Crystal & Space group & Method & Remark & Mixing enthalpy with respect to Fmmm Sc2Mn3Zn4 and Fmmm Sc2Mn3Cd4 [meV atom⁻¹] \\
\hline
monoclinic Sc2Mn3Zn3Cd & Cm, monoclinic & GGA-PBEsol & doubtful: the cell and its end members may not have kept one structure & 8.679 \\